We ran AM05 on SnGe2Si6C [Cm] and found that its volume is 20 Å³/atom. When TiCoAl2 [Cmmm] is calculated with rev-vdW-DF2, the volume is 14 Å³/atom. We ran PBEsol on KLi2BP2 [I4/mmm] and found that its volume is 20 Å³/atom. When CoAu3 [P4/mmm] is calculated with AM05 (remark: not the ground state), the volume is 16 Å³/atom.